## δ-Ga$_{2}$O$_{3}$, neutral Ga monovacancy (V$_{Ga}$) (site 2 of 2), 40-atom cell
LAK results
calculated largest E$_{g}$ near the Fermi energy: 3.281 eV
calculated gap between the highest occupied and lowest unoccupied levels: 0.000 eV
expt.: undoped Ga2O3 (C2/m): band gap = 4.8 eV

## RbHS (R3m), neutral S self-interstitial (S$_{i}$), 36-atom cell
HSE06 results
calculated largest E$_{g}$ near the Fermi energy: 3.904 eV
calculated gap between the highest occupied and lowest unoccupied levels: 3.904 eV

## CaH2O2 (P-3m1), neutral O interstitial, 45-atom cell
rVV10 results
calculated largest E$_{g}$ near the Fermi energy: 3.633 eV
calculated gap between the highest occupied and lowest unoccupied levels: 3.633 eV

## In$_{2}$Ga$_{5}$As$_{6}$Sb (Cm)
HSE06 results
calculated largest E$_{g}$ near the Fermi energy: 0.320 eV
calculated gap between the highest occupied and lowest unoccupied levels: 0.320 eV

## Ca$_{2}$Ga$_{2}$O$_{5}$ (Ima2), Lu incorporated on the Ca sublattice (Lu$_{Ca}$), 12.5% Lu
HSE06 results
calculated largest E$_{g}$ near the Fermi energy: 3.736 eV
calculated gap between the highest occupied and lowest unoccupied levels: 0.000 eV

## Ca$_{6}$Sn$_{2}$O (P$\bar{3}$m1), neutral Ca monovacancy (V$_{Ca}$), 27-atom cell
HISS+SOC results
remark: doubtful
calculated largest E$_{g}$ near the Fermi energy: 0.234 eV

## MgMn$_{2}$P$_{2}$O$_{8}$F$_{2}$ (P1)
B1WC results
calculated largest E$_{g}$ near the Fermi energy: 2.813 eV
calculated gap between the highest occupied and lowest unoccupied levels: 2.813 eV
maximum spin magnetic moment on a single atom: 3.739 μB

## PbCdSe$_{2}$ (P6$_{3}$mc), Sn incorporated on the Pb sublattice (Sn$_{Pb}$), 1 in 8
LDA results
calculated largest E$_{g}$ near the Fermi energy: 0.692 eV
calculated gap between the highest occupied and lowest unoccupied levels: 0.692 eV

## Mo3SnS5Se3 (P3m1)
HSE06+D3(BJ) results
calculated largest E$_{g}$ near the Fermi energy: 0.415 eV
calculated gap between the highest occupied and lowest unoccupied levels: 0.415 eV

## Cd$_{3}$HgZn$_{3}$Te$_{7}$ (Cm), Al incorporated on the Zn sublattice (Al$_{Zn}$) (site 2 of 3), 1 in 9
HSE06 results
calculated largest E$_{g}$ near the Fermi energy: 1.346 eV
calculated gap between the highest occupied and lowest unoccupied levels: 0.000 eV

## SrHF (P4/nmm), Cl incorporated on the F sublattice (Cl$_{F}$), 1 in 8
HSE06 results
calculated largest E$_{g}$ near the Fermi energy: 3.955 eV
calculated gap between the highest occupied and lowest unoccupied levels: 3.955 eV

## Li$_{2}$SiO$_{3}$ (Cmc2$_{1}$), neutral O monovacancy (V$_{O}$) (4-fold site), 36-atom cell
PBEsol results
calculated largest E$_{g}$ near the Fermi energy: 3.942 eV
calculated gap between the highest occupied and lowest unoccupied levels: 3.942 eV

## K$_{3}$F$_{2}$Br (Immm), Te incorporated on the Br sublattice (Te$_{Br}$), 1 in 5
r2SCAN results
calculated largest E$_{g}$ near the Fermi energy: 3.294 eV
calculated gap between the highest occupied and lowest unoccupied levels: 0.628 eV

## In2MnTeO8 (Cmmm)
r2SCAN+rVV10 results
calculated largest E$_{g}$ near the Fermi energy: 1.026 eV
calculated gap between the highest occupied and lowest unoccupied levels: 1.026 eV

## Ga$_{6}$Te$_{4}$SeS, neutral Te monovacancy (V$_{Te}$) (site 4 of 4) in a sheet, 60-atom cell
PBEsol results
calculated largest E$_{g}$ near the Fermi energy: 1.088 eV
calculated gap between the highest occupied and lowest unoccupied levels: 1.088 eV

## Mg3Cd2HgS6 (Cm), Cu substituting for Cd (site 2 of 2), 1 in 6
r2SCAN results
calculated largest E$_{g}$ near the Fermi energy: 1.550 eV
calculated gap between the highest occupied and lowest unoccupied levels: 0.087 eV

## ordered KTa$_{0.75}$Nb$_{0.25}$O$_{3}$ (Im$\bar{3}$m), Zr incorporated on the Ta sublattice (Zr$_{Ta}$), 1 in 6
r2SCAN+rVV10 results
calculated largest E$_{g}$ near the Fermi energy: 2.518 eV
calculated gap between the highest occupied and lowest unoccupied levels: 0.000 eV

## La$_{3}$SeO$_{3}$ (R$\bar{3}$), neutral La self-interstitial (La$_{i}$), 28-atom cell
HSE06 results
calculated largest E$_{g}$ near the Fermi energy: 2.102 eV
calculated gap between the highest occupied and lowest unoccupied levels: 0.000 eV
total spin magnetic moment of the cell: 1 μB
maximum spin magnetic moment on a single atom: 0.126 μB

## 21R-SiC
HSE06 results
calculated largest E$_{g}$ near the Fermi energy: 2.736 eV
calculated gap between the highest occupied and lowest unoccupied levels: 2.736 eV
expt.: band gap = 2.86 eV (21R, exciton energy gap, at 4.2 or 6 K)

## Zn$_{4}$P$_{6}$N$_{12}$S (I$\bar{4}$3m), Sn incorporated on the P sublattice (Sn$_{P}$), 1 in 12
RS-DDH results
calculated largest E$_{g}$ near the Fermi energy: 5.135 eV
calculated gap between the highest occupied and lowest unoccupied levels: 0.000 eV
total spin magnetic moment of the cell: 1 μB
maximum spin magnetic moment on a single atom: 0.087 μB

## MgC$_{2}$ (P4$_{2}$/mnm), Hf incorporated on the Mg sublattice (Hf$_{Mg}$), 1 in 16
rVV10 results
calculated largest E$_{g}$ near the Fermi energy: 1.968 eV
calculated gap between the highest occupied and lowest unoccupied levels: 0.131 eV

## Mg3Zn5S5Te3 (P3m1), Ga substituting for Zn (site 5 of 5), 1 in 15
HISS results
calculated largest E$_{g}$ near the Fermi energy: 1.181 eV
calculated gap between the highest occupied and lowest unoccupied levels: 0.346 eV
total spin magnetic moment of the cell: 1 μB
maximum spin magnetic moment on a single atom: 0.233 μB

## K$_{2}$Pt (Fm$\bar{3}$m), Sr incorporated on the K sublattice (Sr$_{K}$), 1 in 16
PBEsol results
calculated largest E$_{g}$ near the Fermi energy: 1.159 eV
calculated gap between the highest occupied and lowest unoccupied levels: 0.000 eV

## CsMgI3 (P63/mmc)
M06-SX results
calculated largest E$_{g}$ near the Fermi energy: 4.412 eV
calculated gap between the highest occupied and lowest unoccupied levels: 4.412 eV
expt.: band gap = 4.8 eV (CsNiCl3 type, approximate value)

## Ga2AlP3 (Pm), Si substituting for Al (site 1 of 2), 1 in 4
HSE06 results
calculated largest E$_{g}$ near the Fermi energy: 1.889 eV
calculated gap between the highest occupied and lowest unoccupied levels: 0.000 eV

## HgZn5S6 (P3m1), Bi substituting for S (site 5 of 6), 1 in 24
HSE06 results
calculated largest E$_{g}$ near the Fermi energy: 0.691 eV
calculated gap between the highest occupied and lowest unoccupied levels: 0.000 eV

## monoclinic UPd2S4 (C2/c, no. 15), point defect V_Pd^{0}, 28-atom simulation cell
TPSSh results
remark: doubtful
calculated largest E$_{g}$ near the Fermi energy: 0.607 eV
calculated gap between the highest occupied and lowest unoccupied levels: 0.607 eV

## 1T-PtS$_{2}$, Ni incorporated on the Pt sublattice (Ni$_{Pt}$), 1 in 9
HSE06 results
calculated largest E$_{g}$ near the Fermi energy: 0.912 eV
calculated gap between the highest occupied and lowest unoccupied levels: 0.912 eV
expt.: undoped PtS2 (P-3m1): band gap = 0.95 eV (layer-type structure)

## chalcopyrite MgGeP$_{2}$, Sn incorporated on the P sublattice (Sn$_{P}$), 1 in 16
DD-r2SCANH results
calculated largest E$_{g}$ near the Fermi energy: 1.095 eV
calculated gap between the highest occupied and lowest unoccupied levels: 1.095 eV
total spin magnetic moment of the cell: 1 μB
maximum spin magnetic moment on a single atom: 0.241 μB
expt.: undoped MgGeP2 (sphalerite, F-43m): band gap = 2.0 eV

## ordered Mg$_{0.625}$Zn$_{0.375}$O (P2/m), Ag incorporated on the Mg sublattice (Ag$_{Mg}$) (site 3 of 3), 1 in 10
PBE0 results
remark: doubtful
calculated largest E$_{g}$ near the Fermi energy: 1.861 eV

## HgC4N2H4Br2 (C2/m), neutral H vacancy, 26-atom cell
vdW-DF-cx results
calculated largest E$_{g}$ near the Fermi energy: 1.050 eV
calculated gap between the highest occupied and lowest unoccupied levels: 1.050 eV

## Be3ZnTe4 (P-43m), Au substituting for Be, 1 in 12
r2SCAN results
calculated largest E$_{g}$ near the Fermi energy: 1.929 eV
calculated gap between the highest occupied and lowest unoccupied levels: 0.000 eV